DFT results

crystal; system; functional; remark; adsorption energy (negative if bound) [eV]
thiophene adsorbed on amorphous SiO2 with 4.1 OH per nm²; molecular adsorption, coverage 0.69 nm⁻²; ωB97M-V//r²SCAN+rVV10; "the same calculation in r2SCAN+rVV10 missed its lab check; one small patch, and a learned potential made the glass; the surface is metastable, as it has a lower form"; -0.69